DFT results

crystal, symmetry, system, theory, remark, result, experiment
monoclinic InTaO4, -, -, HSE06, -, magnetic moment 0.00 μ_B/atom, -
Au3 Pd2, "Cmcm, no. 63", -, r²SCAN, -, density 16.19 g/cc; energy above the lowest-energy combination of other phases 12 meV/atom; cohesive energy Ec 3.79 eV per atom; total DOS at the Fermi energy 0.28 per eV per atom, -
Nb1 O7 V2, "Pa-3, no. 205", -, r²SCAN+U, -, G 34 GPa; Young modulus 90 GPa, -
Cs1 Li1 O2 Zn1, "I-4m2, no. 119", -, AFQMC on cohesion (with the RPA's size correction), -, AFQMC cohesive energy 3.567 eV per atom; fraction of the cohesive energy due to electron correlation 44 %, -
Nb4O5, I4/m, -, r²SCAN, -, density 7.57 g/cc; energy above the lowest-energy combination of other phases 312 meV/atom; cohesive energy Ec 6.55 eV per atom; total DOS at the Fermi energy 0.33 per eV per atom, -
As2 Cd1 O6, "P-31m, no. 162", -, HSE06, -, calculated lowest direct bandgap 4.64 eV, -
Ba1 F5 In1, "C2/c, no. 15", -, r²SCAN, -, density 5.84 g/cc; energy above the lowest-energy combination of other phases 16 meV/atom; cohesive energy Ec 4.70 eV per atom, -
Ge1 In1 Se3, "R-3, no. 148", -, G0W0 with the Wannier-Mott model (from r²SCAN), with the binding by the Wannier-Mott model, lowest zero-momentum exciton energy EX (G0W0/BSE) 1.93 eV, -
Ba1 Pt2 S3, "P41212, no. 92", -, r²SCAN, -, ΔEf -1.17 eV per atom, -
Ba2 Cl2 Te1, "P-3m1, no. 164", -, the RPA on formation and cohesion (on r²SCAN's orbitals), -, RPA cohesive energy 4.22 eV per atom; RPA formation energy -2.59 eV per atom, -
Ca1 O6 Si2 V1 (100) surface, "C2/c, no. 15", -, r²SCAN+U, -, surface formation energy 1.57 J/m^2, -
orthorhombic CrVO4, "Cmcm, no. 63", "j: 0.2, double counting: following, bands: pbesol, kelvin: 600", PBEsol+DMFT at 600 K with J = 0.2 eV, -, "DMFT magnetic-ion character of the band-edge states (lesser of the two edge values, 0 if there is no gap or a broad band defines it) 71 %", -
O2 Rb1 Sc1, "P63/mmc, no. 194", -, the RPA on the bulk modulus (on r²SCAN's orbitals), -, RPA bulk modulus 110 GPa, -
kappa-phase Zr9Re4O3, -, -, r²SCAN, -, magnetic moment 0.00 μ_B/atom, -
Ba1 Mg1 O6 Sn2, "P4/mmm, no. 123", -, r²SCAN, -, calculated Eg 2.01 eV, -
C6H10S, C2/c, -, r²SCAN+D4, -, V/N 9.7 Å³/atom, -
Bi1 Na1 O2, "C2/c, no. 15", -, r²SCAN, -, average voltage vs. Li down to 1.5 V 1.69 V; Li storage capacity down to 1.5 V 406 mAh/g; ΔV/V0 after Li uptake to a lower cutoff of 1.5 V 68 %; proportion of total capacity available from complete Bi reduction 75 %, -
Mg4 O5 Zn1, "I4/m, no. 87", -, "G0W0@r²SCAN, before the exciton", -, calculated G0W0 band gap without excitonic effects 6.27 eV, -
N2 W1 Zr1 (102) surface, "P4/mmm, no. 123", -, r²SCAN, -, workfunction 4.10 eV, -
elpasolite Na2LiAlH6, -, -, r²SCAN, -, density 1.47 g/cc; energy above the lowest-energy combination of other phases -10 meV/atom; cohesive energy Ec 2.44 eV per atom, density = 1.405 g/cm³
Mn1 Pt6 Zr1, "P4/mmm, no. 123", -, r²SCAN, -, ΔEf -0.83 eV per atom, -
As4 Cd1 Ge2 Zn1, "I-4, no. 82", -, HSE06, -, V/N 24.0 Å³/atom, -
F5 Rb2 Sb1, "Cmcm, no. 63", -, diffusion Monte Carlo on cohesion (with LDA's fixed nodes), -, cohesive energy E_coh from diffusion quantum Monte Carlo 3.88 eV per atom, -
Bi2Ge3Se6, R-3m, -, rev-vdW-DF2, -, magnetic moment 0.00 μ_B/atom, -
rhombohedral SbI3, "R-3, no. 148", -, "diffusion Monte Carlo on cohesion (with LDA's fixed nodes, against r²SCAN+rVV10)", -, DMC correction to E_coh -0.20 eV per atom, -
LaOsSi2, P21/m, -, r²SCAN, -, magnetic moment 0.00 μ_B/atom, -
BaSrSiS4, P21/m, -, r²SCAN+rVV10, -, G 18 GPa; Young modulus 48 GPa, -
Ru1 Tc3, "P63/mmc, no. 194", -, r²SCAN, -, ΔEf -0.05 eV per atom, -
Li3FeIn2O6, C2/m, -, HSE06, -, V/N 10.3 Å³/atom, -
TiV2O4, Fd-3m, -, HSE06, -, magnetic moment 0.00 μ_B/atom, -
GeSiON2, Cm, -, r²SCAN, -, density 3.78 g/cc; energy above the lowest-energy combination of other phases 51 meV/atom; cohesive energy Ec 5.43 eV per atom, -
Cr3 Ge1 N1 (110) surface, "P-421m, no. 113", -, r²SCAN, -, surface formation energy 1.38 J/m^2, -